First-principles data

According to Hartree-Fock, NaSbTe2 [P1] (P1 atomic arrangement with 58% mixed pairs) (remark: doubtful: it includes the strain energy of another functional's geometry) has a relative energy E_rel (reference: C2/c ordering) of 61.95 meV/atom.
According to RPA@r2SCAN, Al2TaC2 [C2/m] (C2/m ordered phase) has a relative energy E_rel (reference: C2/c ordering) of 1.582 meV/atom.